DFT results

Task: estimate the rev-vdW-DF2 result for the band of the antisymmetric deformation of SiH3 bonded to Ge (2 modes per cell) at the reacting site after the step SiH3CH3(g) → SiH3* + CH3* (at the two atoms of one dimer (bare Ge and bare Ge)) on Si(001)-2×1 with all other surface sites capped by H (cell covering 2.4 square nanometres) (remark: the product may have lower forms).
Answer: mean harmonic wavenumber weighted by IR intensity 906 1/cm

Q: What does rev-vdW-DF2 give for the band of the twist of SiH2 bonded to two O (mixed with the symmetric Si-O stretch of O bonded to two Si; motion of the slab's own bonds; one mode per cell) at the reacting site after the step O-H* + O-SiH3* → (O)2SiH2* + H2 (earlier: SiH3(NiPr2) binds at O-H and loses NiPr2 as HNiPr2) on a-SiO2 (4.1 OH/nm²) (cell covering 1.5 square nanometres) (remark: such values missed their lab check in r2SCAN+rVV10; one small patch, and a learned potential made the glass; the product may have lower forms; less sure, as it couples to atoms that were held)?
A: The harmonic vibrational wavenumber ν̃ is 703 1/cm.

Task: estimate the r²SCAN+rVV10 result for the band of the rock of CH3 bonded to N (mixed with the antisymmetric N-C stretch of CH3 bonded to N; the 2nd highest in wavenumber of 3 such; 10 modes per cell) at the reacting site after the step N-H* + Hf(NMe2)4 → N-Hf(NMe2)3* + HNMe2 on β-Si3N4(0001) surface terminated with 6.0 NH2 and 6.0 NH per nm² (cell covering 1.5 square nanometres) (remark: such values missed their lab check in r2SCAN+rVV10; the product may have lower forms).
Answer: mean harmonic wavenumber weighted by IR intensity 1119 1/cm and harmonic band position after H → D exchange 903 1/cm

Task: estimate the r²SCAN+rVV10 result for the band of the O-H stretch of OH bonded to two Al (one mode per cell) at the reacting site after the step O-H* + O-MoF5* → (O)2MoF4* + HF (earlier: MoF6 binds at O-H and loses F as HF) on OH-terminated α-Al2O3(0001) with 15.3 bridging OH nm⁻² (cell covering 1.4 square nanometres) (remark: such values missed their lab check in r2SCAN+rVV10; the product may have lower forms).
Answer: harmonic vibrational wavenumber ν̃ 3821 1/cm, anharmonic wavenumber estimated from a Morse potential 3634 1/cm and harmonic band position after H → D exchange 2781 1/cm

Task: estimate the HSE06 at r²SCAN's lattice result for Ca on Ga's site next to interstitial H in wurtzite GaN (P63mc) (charge 0, Cs symmetry, local vibrational mode: the 2nd highest of 4, a bend or wag of H across its bond to N).
Answer: ω_harm 1084 1/cm

Task: estimate the DFT (r2SCAN) result for a calcium–carbon defect pair (Ca_{Hf}–C_{O}) in monoclinic HfO2 (charge -1, at a 3-fold site of O, C1 symmetry, local vibrational mode: the only one) (remark: its lab check passed, but had no case like this).
Answer: ω_harm 881 1/cm, ω_harm (¹²C → ¹³C at the defect's C) 856 1/cm and harmonic vibrational frequency with ¹⁸O substituted for ¹⁶O at an O site 1.48 Å from the defect C atom 872 1/cm

Task: estimate the DFT (r2SCAN) result for the carbon interstitial in zinc-blende SiGe (F-43m, no. 216) (an ordered alloy, charge -1, Cs symmetry, local vibrational mode: the 3rd highest of 3, mostly of atoms other than the defect's C).
Answer: ω_harm 491 1/cm, vibrational wavenumber in the harmonic approximation using a cell with 64 sites and a single k point 492 1/cm and ω_harm (¹²C → ¹³C at the defect's C) 490 1/cm